DFT results

[rev-vdW-DF2] substitutional Al at the Ni site 3.8 Å below the Si-terminated NiSi2(111) surface (remark: metastable, as a structure with a displaced host atom lies lower): height of Al above the clean surface's top atoms = -3.69 Å, displacement of Al from the lattice site = 0.12 Å, distance from Al to the nearest Si = 2.49 Å, Bader charge of Al = 1.86 e, largest displacement of a host atom = 0.28 Å